Task: estimate the harmonic transition-state theory on rev-vdW-DF2 result for CH$_3$CCH$_3$_ad → CH$_3$CCH$_2$_ad + H_ad on Al-terminated γ-TiAl (110) (remark: this method missed its lab check on barriers).
Answer: log10 of the forward rate constant in s⁻¹ at 200 °C 5.5, log10 of the forward rate constant in s⁻¹ at 300 °C 6.9, log10 of the forward rate constant in s⁻¹ at 400 °C 7.8 and log₁₀(k_−1/s⁻¹), reverse step, per site with θ = 1 for each reacting adsorbate, T = 300 °C 1.3

Task: estimate the harmonic transition-state theory on rev-vdW-DF2 result for the reaction cyclo[CH2CH2CHCHCH]* → CpH* + H* on Co/Si-terminated CoSi(100) (remark: this method missed its lab check on barriers).
Answer: log10 of the forward rate constant in s⁻¹ at 200 °C 4.1, log10 of the forward rate constant in s⁻¹ at 300 °C 5.6, log10 of the forward rate constant in s⁻¹ at 400 °C 6.7 and log₁₀(k_−1/s⁻¹), reverse step, per site with θ = 1 for each reacting adsorbate, T = 300 °C 8.5

Q: What does harmonic transition-state theory on rev-vdW-DF2 give for AlH$_2$(CH$_3$)(a) → AlH$_2$(a) + CH$_3$(a) at the Al-terminated RuAl(100) surface (remark: this method missed its lab check on barriers)?
A: The log10 of the forward rate constant in s⁻¹ at 200 °C is 0.5, the log10 of the forward rate constant in s⁻¹ at 300 °C is 2.6, the log10 of the forward rate constant in s⁻¹ at 400 °C is 4.1, the log₁₀(k_−1/s⁻¹), reverse step, per site with θ = 1 for each reacting adsorbate, T = 300 °C is 6.0 and the log₁₀ of the surface reaction probability per collision from the gas phase at 300 °C is 0.0.

Q: What does harmonic transition-state theory on optB88-vdW//rev-vdW-DF2 give for H loss from cyclo[CH(CH$_3$)CH$_2$CH$_2$CH$_2$CH$_2$]* to the surface, giving cyclo[C(CH$_3$)CH$_2$CH$_2$CH$_2$CH$_2$]* + H*, on Ru(0001) (remark: the same calculation in rev-vdW-DF2 missed its lab check on barriers)?
A: The log10 of the forward rate constant in s⁻¹ at 200 °C is 4.0, the log10 of the forward rate constant in s⁻¹ at 300 °C is 5.5, the log10 of the forward rate constant in s⁻¹ at 400 °C is 6.5, the log₁₀(k_−1/s⁻¹), reverse step, per site with θ = 1 for each reacting adsorbate, T = 300 °C is 6.6 and the log₁₀ of the surface reaction probability per collision from the gas phase at 300 °C is -3.7.

Task: estimate the harmonic transition-state theory on optB88-vdW//rev-vdW-DF2 result for loss of one H from SiH$_2$OC(CH$_3$)(CHC(CH$_3$)(O))* to form SiHOC(CH$_3$)(CHC(CH$_3$)(O))* and H* on copper (111) (remark: the same calculation in rev-vdW-DF2 missed its lab check on barriers).
Answer: log10 of the forward rate constant in s⁻¹ at 200 °C 9.3, log10 of the forward rate constant in s⁻¹ at 300 °C 9.9, log10 of the forward rate constant in s⁻¹ at 400 °C 10.4 and log₁₀(k_−1/s⁻¹), reverse step, per site with θ = 1 for each reacting adsorbate, T = 300 °C 11.4

Task: estimate the harmonic transition-state theory on optB88-vdW//rev-vdW-DF2 result for Mo(CH$_3$C(O)CHC(CH$_2$)O)* → Mo* + CH$_3$C(O)CHC(CH$_2$)O* on Mo(111) (remark: the same calculation in rev-vdW-DF2 missed its lab check on barriers; the barrier may be far too high, as the path may not begin at the reactant's lowest pose).
Answer: log10 of the forward rate constant in s⁻¹ at 200 °C 9.5, log10 of the forward rate constant in s⁻¹ at 300 °C 10.2, log10 of the forward rate constant in s⁻¹ at 400 °C 10.7 and log₁₀(k_−1/s⁻¹), reverse step, per site with θ = 1 for each reacting adsorbate, T = 300 °C 10.3

Task: estimate the harmonic transition-state theory on RPBE//rev-vdW-DF2 result for the surface step CHNH$_2$(ads) → CHNH(ads) + H(ads) on CsCl-structured RuSi(110) with mixed Ru/Si termination.
Answer: log10 of the forward rate constant in s⁻¹ at 200 °C 2.2, log10 of the forward rate constant in s⁻¹ at 300 °C 4.1, log10 of the forward rate constant in s⁻¹ at 400 °C 5.4 and log₁₀(k_−1/s⁻¹), reverse step, per site with θ = 1 for each reacting adsorbate, T = 300 °C 6.0

Q: What does harmonic transition-state theory on RPBE//rev-vdW-DF2 give for the elementary step CH$_3$CHCH$_2$* + * → CH$_3$CHCH* + H* on tetragonal WSi$_2$(112) with Si termination?
A: The log10 of the forward rate constant in s⁻¹ at 200 °C is 0.6, the log10 of the forward rate constant in s⁻¹ at 300 °C is 2.8, the log10 of the forward rate constant in s⁻¹ at 400 °C is 4.3, the log₁₀(k_−1/s⁻¹), reverse step, per site with θ = 1 for each reacting adsorbate, T = 300 °C is -2.0 and the log₁₀ of the surface reaction probability per collision from the gas phase at 300 °C is -10.7.

Task: estimate the harmonic transition-state theory on optB88-vdW//rev-vdW-DF2 result for the reaction CH3C(CH)CH2* + O* → CH3C(CH)CH* + OH* on W(110) (remark: the same calculation in rev-vdW-DF2 missed its lab check on barriers).
Answer: log10 of the forward rate coefficient in s⁻¹ per surface site at 200 °C, for unit coverages of the reactants 0.0, log10 of the forward rate coefficient in s⁻¹ per surface site at 300 °C, for unit coverages of the reactants 2.3, log10 of the forward rate coefficient in s⁻¹ per surface site at 400 °C, for unit coverages of the reactants 3.9 and log₁₀(k_−1/s⁻¹), reverse step, per site with θ = 1 for each reacting adsorbate, T = 300 °C 8.3

Q: What does harmonic transition-state theory on optB88-vdW//rev-vdW-DF2 give for CNHC* → CNC* + H* on Ni(111) (remark: the same calculation in rev-vdW-DF2 missed its lab check on barriers)?
A: The log10 of the forward rate constant in s⁻¹ at 200 °C is 1.1, the log10 of the forward rate constant in s⁻¹ at 300 °C is 3.2, the log10 of the forward rate constant in s⁻¹ at 400 °C is 4.7 and the log₁₀(k_−1/s⁻¹), reverse step, per site with θ = 1 for each reacting adsorbate, T = 300 °C is 0.4.

Q: What does harmonic transition-state theory on optB88-vdW//rev-vdW-DF2 give for the reaction CH2C(O)CHC(CH2)O* → CH2CCHC(CH2)O* + O* on Ni/Si-terminated NiSi(010) (axes b < a < c) (remark: the same calculation in rev-vdW-DF2 missed its lab check on barriers)?
A: The log10 of the forward rate constant in s⁻¹ at 200 °C is -1.2, the log10 of the forward rate constant in s⁻¹ at 300 °C is 1.3, the log10 of the forward rate constant in s⁻¹ at 400 °C is 3.1 and the log₁₀(k_−1/s⁻¹), reverse step, per site with θ = 1 for each reacting adsorbate, T = 300 °C is -5.8.

Task: estimate the harmonic transition-state theory on RPBE//rev-vdW-DF2 result for the reaction Al(N(CH3)2)3Cl* → Al(N(CH3)2)2Cl* + N(CH3)2* on Al/Ni-terminated NiAl(110).
Answer: log10 of the forward rate constant in s⁻¹ at 200 °C 11.0, log10 of the forward rate constant in s⁻¹ at 300 °C 11.3, log10 of the forward rate constant in s⁻¹ at 400 °C 11.6 and log₁₀(k_−1/s⁻¹), reverse step, per site with θ = 1 for each reacting adsorbate, T = 300 °C 4.0

Q: What does harmonic transition-state theory on r²SCAN+rVV10//rev-vdW-DF2 give for the reaction Ti(N(CH3)2)2Cp(NH)* → Ti(N(CH3)2)Cp(NH)* + N(CH3)2* on N/Ti-terminated TiN(100) (remark: the same calculation in rev-vdW-DF2 missed its lab check on barriers)?
A: The log10 of the forward rate constant in s⁻¹ at 200 °C is 6.8, the log10 of the forward rate constant in s⁻¹ at 300 °C is 7.9, the log10 of the forward rate constant in s⁻¹ at 400 °C is 8.7 and the log₁₀(k_−1/s⁻¹), reverse step, per site with θ = 1 for each reacting adsorbate, T = 300 °C is 1.0.

Task: estimate the harmonic transition-state theory on r²SCAN+rVV10//rev-vdW-DF2 result for the elementary step AlH(CH$_3$)$_2$Cl* + Rh(PF$_3$)$_2$* → Al(CH$_3$)$_2$Cl* + RhH(PF$_3$)$_2$* on Al/Rh-terminated RhAl(110) (remark: the same calculation in rev-vdW-DF2 missed its lab check on barriers; a bond is so stretched that an adsorbate may be little more than its pieces; the barrier may be far too high, as the path may not begin at the reactant's lowest pose; only an estimate, as no saddle converged).
Answer: log10 of the forward rate coefficient in s⁻¹ per surface site at 200 °C, for unit coverages of the reactants -3.3, log10 of the forward rate coefficient in s⁻¹ per surface site at 300 °C, for unit coverages of the reactants -0.7 and log10 of the forward rate coefficient in s⁻¹ per surface site at 400 °C, for unit coverages of the reactants 1.1

Q: What does harmonic transition-state theory on rev-vdW-DF2 give for splitting of CCHCHCHCCHCHC* into CCHCHCHC* and CHCHC* on the (111) face of rhodium with preadsorbed nitrogen at 4.0 × 10¹⁴ cm⁻² (1.01 nm² surface supercell) (remark: this method missed its lab check on clean surfaces' barriers; the layer rearranges into a higher form than its reference, and a lower one may exist)?
A: The log10 of the forward rate constant in s⁻¹ at 200 °C is 0.8, the log10 of the forward rate constant in s⁻¹ at 300 °C is 3.1, the log10 of the forward rate constant in s⁻¹ at 400 °C is 4.7 and the log₁₀(k_−1/s⁻¹), reverse step, per site with θ = 1 for each reacting adsorbate, T = 300 °C is 3.4.

Q: What does harmonic transition-state theory on RPBE//rev-vdW-DF2 give for the reaction of adsorbed EtCp with adsorbed O to form cyclo[C(CHCH$_3$)CHCHCHCH]* and OH* on the Co(0001) surface?
A: The log10 of the forward rate coefficient in s⁻¹ per surface site at 200 °C, for unit coverages of the reactants is -0.3, the log10 of the forward rate coefficient in s⁻¹ per surface site at 300 °C, for unit coverages of the reactants is 2.0, the log10 of the forward rate coefficient in s⁻¹ per surface site at 400 °C, for unit coverages of the reactants is 3.6 and the log₁₀(k_−1/s⁻¹), reverse step, per site with θ = 1 for each reacting adsorbate, T = 300 °C is 5.2.

Q: What does harmonic transition-state theory on rev-vdW-DF2 give for loss of one F atom from adsorbed SiF$_2$CH$_3$ to the surface, forming SiFCH$_3$* and F*, on Si-terminated TaSi$_2$(10$\bar{1}$2) (remark: this method missed its lab check on barriers; the saddle has no imaginary mode on a rigid slab)?
A: The log10 of the forward rate constant in s⁻¹ at 200 °C is 10.0, the log10 of the forward rate constant in s⁻¹ at 300 °C is 10.6 and the log10 of the forward rate constant in s⁻¹ at 400 °C is 11.0.

Task: estimate the harmonic transition-state theory on RPBE//rev-vdW-DF2 result for the reaction SiH3CH3* → SiH2CH3* + H* on Si-terminated PtSi(011) (axes b < a < c) (remark: the reactant is unbound in this method, so this means little).
Answer: log10 of the forward rate constant in s⁻¹ at 200 °C 7.7, log10 of the forward rate constant in s⁻¹ at 300 °C 8.4 and log10 of the forward rate constant in s⁻¹ at 400 °C 9.0

Task: estimate the harmonic transition-state theory on r²SCAN+rVV10//rev-vdW-DF2 result for CH$_3$C(CH)(CH$_3$)NH$_2$* → CH$_3$C(C)(CH$_3$)NH$_2$* + H* on Ir(111) (remark: the same calculation in rev-vdW-DF2 missed its lab check on barriers).
Answer: log10 of the forward rate constant in s⁻¹ at 200 °C 9.9, log10 of the forward rate constant in s⁻¹ at 300 °C 10.5, log10 of the forward rate constant in s⁻¹ at 400 °C 10.9 and log₁₀(k_−1/s⁻¹), reverse step, per site with θ = 1 for each reacting adsorbate, T = 300 °C 7.2

Task: estimate the harmonic transition-state theory on optB88-vdW//rev-vdW-DF2 result for the step Si$_2$H$_6$* + I* → SiH$_3$SiH$_2$* + HI* on the Si-terminated (112) facet of the tetragonal phase of MoSi$_2$ (remark: the same calculation in rev-vdW-DF2 missed its lab check on barriers).
Answer: log10 of the forward rate coefficient in s⁻¹ per surface site at 200 °C, for unit coverages of the reactants 0.5, log10 of the forward rate coefficient in s⁻¹ per surface site at 300 °C, for unit coverages of the reactants 2.5, log10 of the forward rate coefficient in s⁻¹ per surface site at 400 °C, for unit coverages of the reactants 3.9 and log₁₀(k_−1/s⁻¹), reverse step, per site with θ = 1 for each reacting adsorbate, T = 300 °C 8.1

Q: What does harmonic transition-state theory on RPBE//rev-vdW-DF2 give for the MoO(NH$_3$)(ad) → Mo(NH$_2$)(OH)(ad) step on the Mo/N termination of β-Mo$_2$N(001)?
A: The log10 of the forward rate constant in s⁻¹ at 200 °C is 1.3, the log10 of the forward rate constant in s⁻¹ at 300 °C is 3.3 and the log10 of the forward rate constant in s⁻¹ at 400 °C is 4.7.

Q: What does harmonic transition-state theory on r²SCAN+rVV10//rev-vdW-DF2 give for SiF$_2$I$_2$(ads) → SiF$_2$I(ads) + I(ads) on Si-terminated IrSi(011) (axes b < a < c) (remark: the same calculation in rev-vdW-DF2 missed its lab check on barriers)?
A: The log10 of the forward rate constant in s⁻¹ at 200 °C is 10.2, the log10 of the forward rate constant in s⁻¹ at 300 °C is 10.7, the log10 of the forward rate constant in s⁻¹ at 400 °C is 11.0, the log₁₀(k_−1/s⁻¹), reverse step, per site with θ = 1 for each reacting adsorbate, T = 300 °C is -7.7 and the log₁₀ of the surface reaction probability per collision from the gas phase at 300 °C is -0.6.

Task: estimate the harmonic transition-state theory on r²SCAN+rVV10//rev-vdW-DF2 result for N(CH$_3$)$_2$ ligand dissociation on Al/Ir-terminated IrAl(110) (Al(N(CH$_3$)$_2$)Cl* → AlCl* + N(CH$_3$)$_2$*) (remark: the same calculation in rev-vdW-DF2 missed its lab check on barriers).
Answer: log10 of the forward rate constant in s⁻¹ at 200 °C 4.6, log10 of the forward rate constant in s⁻¹ at 300 °C 6.0, log10 of the forward rate constant in s⁻¹ at 400 °C 7.0 and log₁₀(k_−1/s⁻¹), reverse step, per site with θ = 1 for each reacting adsorbate, T = 300 °C 9.7

Q: What does harmonic transition-state theory on RPBE//rev-vdW-DF2 give for the reaction Al(C2H5)2(Cp)* → Al(C2H5)2* + (Cp)* on Al/Sc-terminated Al3Sc(111) (remark: the reactant is unbound in this method, so this means little)?
A: The log10 of the forward rate constant in s⁻¹ at 200 °C is 13.0, the log10 of the forward rate constant in s⁻¹ at 300 °C is 13.1 and the log10 of the forward rate constant in s⁻¹ at 400 °C is 13.1.